Calculated properties

## Y3AlC3 (#51)
r²SCAN+D4 results
ΔHf: -0.52 eV atom⁻¹

## ZrCuSiP (#129)
r2SCAN results
ΔHf: -0.79 eV atom⁻¹

## V5GaC2 (#194)
r2SCAN results
ΔHf: -0.45 eV atom⁻¹

## GaAlP2 (P-4m2)
r2SCAN results
ΔHf: -0.63 eV atom⁻¹

## CaZn5 (#191)
r2SCAN results
ΔHf: -0.27 eV atom⁻¹
observed: formation enthalpy -138.1 kJ/mol (ξ)

## MoAl31Bi16Sb16 (#1)
HSEsol results
ΔHf: -0.08 eV atom⁻¹

## GdCrTeO6 (#163)
r²SCAN+U results
ΔHf: -2.38 eV atom⁻¹

## samarium(III) bromide (#63), non-spin-polarized
r²SCAN+rVV10 results
ΔHf: -2.17 eV atom⁻¹
observed: SmBr3 (Cmcm): formation enthalpy -857.3 kJ/mol, or -2.221 eV/atom (298 K)

## ordered In0.25Ga1.75O3 (#2)
HSE06 results
ΔHf: -1.91 eV atom⁻¹

## Zr2AlN MAX phase
PBEsol results
ΔHf: -1.20 eV atom⁻¹

## Li2ZnF4 (#91)
r2SCAN results
ΔHf: -2.92 eV atom⁻¹

## W31Cd (#225)
LDA results
ΔHf: 0.07 eV atom⁻¹

## NaNi6Ge4 (#166)
r2SCAN results
ΔHf: -0.22 eV atom⁻¹

## LaTa7O19 (P-6c2)
r2SCAN results
ΔHf: -3.21 eV atom⁻¹

## Zr2NiCu (#11)
r2SCAN results
ΔHf: -0.29 eV atom⁻¹

## ordered CuGa0.5Al0.5Te2 (#82)
r2SCAN results
ΔHf: -0.39 eV atom⁻¹

## Ba2VO(PO4)2 (#15)
r²SCAN+U results
ΔHf: -2.99 eV atom⁻¹

## lead (#225)
r2SCAN results
ΔHf: 0.00 eV atom⁻¹

## ZnMnSi2O6 (#15)
r²SCAN+rVV10 results
ΔHf: -2.57 eV atom⁻¹

## NaLa12Ag3Ge4S28 (#143)
r²SCANh results
ΔHf: -1.84 eV atom⁻¹

## W2N (P63/mmc)
r²SCAN+rVV10 results
ΔHf: -0.30 eV atom⁻¹
observed: W2N (Fm-3m): formation enthalpy -17 kcal/mol (298 K)

## TiMoN2 (P4/mmm)
r2SCAN results
ΔHf: -1.05 eV atom⁻¹

## Bi7AuAs8S24 (P1)
r²SCAN+rVV10 results
ΔHf: -0.22 eV atom⁻¹

## LaAuIn (#189)
r²SCAN+rVV10 results
ΔHf: -0.86 eV atom⁻¹